a single Mg adatom at an A step (with a square microfacet) of Hf(0001)
functional: r2SCAN+rVV10
remark: this method missed its lab check on barriers; the program warned about an electronic state; the slab's magnetism may be an artefact
hopping barrier on the upper terrace: 0.160 eV
Ehrlich-Schwoebel barrier by a hop (descent saddle less terrace saddle): 0.678 eV
Ehrlich-Schwoebel barrier by exchange (descent saddle less terrace saddle): 1.238 eV

GaAs (F-43m) with Hf on 6.25% of the Ga sites (1.4×10²¹ cm⁻³), periodic array of neutral dopants, at the undoped r2SCAN lattice, no spin-orbit coupling
functional: TASK on r2SCAN geometries
remark: not checked against measurements
mean energy of the lowest minority-spin Hf d level in the conduction band (above the valence band edge): 2.73 eV
bottom of the lowest minority-spin Hf d level in the conduction band (above the valence band edge): 2.24 eV
top of the lowest minority-spin Hf d level in the conduction band (above the valence band edge): 3.18 eV
filling of the lowest minority-spin Hf d level in the conduction band: 0.0 %
share on Hf of the lowest minority-spin Hf d level in the conduction band: 37 %

c-boron nitride, Cr at the B position, spin state with total moment 2 μB for defect charge +1 and 3 μB for defect charge 0
functional: r2SCAN
remark: such energies were too low in their lab check
vertical emission energy if radiative (electron capture at charge +1): 1.87 eV
vertical photoionization energy (electron release from charge 0): 3.08 eV
vertical emission energy if radiative (hole capture at charge 0): 1.91 eV
vertical photoionization energy (hole release from charge +1): 3.12 eV

gaseous CoCp(NMe3), name: (cyclopentadienyl)(trimethylamine)cobalt
functional: ωB97M-V//ωB97X-D3(BJ)
remark: the ion is at best metastable
Co 4s share of the extra electron's orbital in the fragmented anion: 73 %
share of the extra electron's orbital in the fragmented anion that lies outside the free atoms' occupied shells: 22 %
root-mean-square radius of the extra electron's orbital in the fragmented anion: 2.3 Å

gas-phase dissociative electron attachment e⁻ + S(OiPr)2 → S(OiPr) + OiPr⁻
functional: PBE0-D3(BJ)//ωB97X-D3(BJ)
remark: not checked against measurements
thermochemical threshold energy at 0 K: 1.00 eV

amorphous mixed oxide of indium, gallium and zinc in the atomic proportions 3:1:1, O atom (bonded to 1 In, 1 Ga and 1 Zn at 1.82 to 2.16 Å), quenched, defect-free, sample ID 5
functional: HSE06 on r2SCAN geometries
remark: such values missed their lab check; a learned potential made the glass; the sign means little, as η is near 1
quadrupole coupling C_Q of ¹⁷O: 5.60 MHz

β-gallium(III) oxide in C2/m, Li at the Ga position, charge -1, spin 1/2, on the Ga site with 4 O at a mean 1.84 Å, about Cs symmetry, nucleus: Ga with 6 O at 1.93 to 2.10 Å, 2.01 Å from the atom with the most spin, mean of 2 alike
functional: DD-PBE0 on HSE06 geometries
quadrupole coupling eQVzz/h of ⁶⁹Ga: 13.1 MHz
net spin on the atom (in its Voronoi cell): -0.007 electrons

reaction of MoO$_2$(CH$_3$O)Cl with CH$_3$OH to form MoO$_2$(CH$_3$O)$_2$ and HCl in the gas phase
functional: PW6B95-D3(BJ)//ωB97X-D3(BJ)
remark: the same calculation in ωB97M-V missed its lab check on activation energies
activation enthalpy at 298 K (from separated reactants, singlet path): 27.0 kJ/mol